Calculated properties

## an isolated pair of neutral Rb and Zr atoms, lowest electronic state found, head-on collision, by centre-of-mass energy
scalar-relativistic MP2 results
remark: not checked against measurements
apsis of the collision at 1 eV: 2.400 Å
apsis of the collision at 3 eV: 2.114 Å
apsis of the collision at 10 eV: 1.796 Å
apsis of the collision at 30 eV: 1.501 Å
apsis of the collision at 100 eV: 1.180 Å
apsis of the collision at 300 eV: 0.904 Å

## free pair of neutral iron and bromine atoms, lowest-energy electronic solution found, head-on encounter, energy as ECM
scalar-relativistic MP2 results
remark: not checked against measurements
apsis of the collision at 10 eV: 1.460 Å
apsis of the collision at 30 eV: 1.260 Å
apsis of the collision at 100 eV: 1.006 Å
apsis of the collision at 300 eV: 0.793 Å
apsis of the collision at 1000 eV: 0.565 Å

## an isolated pair of neutral Sc and Mn atoms, lowest electronic state found, head-on collision, by centre-of-mass energy
scalar-relativistic PBE0 results
remark: not checked against measurements
apsis of the collision at 1000 eV: 0.4994 Å
apsis of the collision at 3000 eV: 0.3337 Å

## an isolated pair of neutral N and Cu atoms, lowest electronic state found, head-on collision, by centre-of-mass energy
scalar-relativistic MP2 results
remark: not checked against measurements
apsis of the collision at 1 eV: 1.387 Å
apsis of the collision at 3 eV: 1.299 Å
apsis of the collision at 10 eV: 1.147 Å
apsis of the collision at 30 eV: 0.959 Å
apsis of the collision at 100 eV: 0.728 Å
apsis of the collision at 300 eV: 0.544 Å

## an isolated pair of neutral Si and Ir atoms, lowest electronic state found, head-on collision, by centre-of-mass energy
scalar-relativistic LDA results
remark: not checked against measurements; lacks spin-orbit coupling, which matters here
apsis of the collision at 1 eV: 1.561 Å
apsis of the collision at 3 eV: 1.520 Å
apsis of the collision at 10 eV: 1.416 Å
apsis of the collision at 30 eV: 1.253 Å
apsis of the collision at 100 eV: 1.025 Å
apsis of the collision at 300 eV: 0.801 Å

## free pair of neutral fluorine and zinc atoms, lowest-energy electronic solution found, head-on encounter, energy as ECM
scalar-relativistic ωB97M-V results
remark: not checked against measurements
apsis of the collision at 1 eV: 1.372 Å
apsis of the collision at 3 eV: 1.313 Å
apsis of the collision at 10 eV: 1.192 Å
apsis of the collision at 30 eV: 1.029 Å
apsis of the collision at 100 eV: 0.808 Å
apsis of the collision at 300 eV: 0.592 Å

## free pair of neutral titanium and krypton atoms, lowest-energy electronic solution found, head-on encounter, energy as ECM
scalar-relativistic PBE0 results
remark: not checked against measurements
apsis of the collision at 1000 eV: 0.553 Å
apsis of the collision at 3000 eV: 0.3838 Å

## free pair of neutral neon and technetium atoms, lowest-energy electronic solution found, head-on encounter, energy as ECM
scalar-relativistic Hartree-Fock results
remark: not checked against measurements
apsis of the collision at 1000 eV: 0.477 Å
apsis of the collision at 3000 eV: 0.3115 Å